Compound; Space group; Case; Method; Result
Mg14NiSn; Amm2, No. 38; -; r²SCAN+rVV10; DOS near E_F (about ±0.4 eV) 0.371 states/eV per atom
MnRu2Sb; Fm-3m, No. 225; substitutional chromium impurity at the manganese site (Cr(Mn)), 1/8 substitution; HSE; "DOS near E_F (about ±0.4 eV) 0.271 states/eV per atom; DOS spin polarization near E_F 66.17 %; total spin moment per cell 32.23 μB; maximum spin magnetic moment on a single atom 4.154 μB"
V3Al; Pm-3n; -; GGA-PBEsol; DOS near E_F (about ±0.4 eV) 1.495 states/eV per atom
TaVMo6; P4/mmm, No. 123; -; DFT-LDA; DOS near E_F (about ±0.4 eV) 0.543 states/eV per atom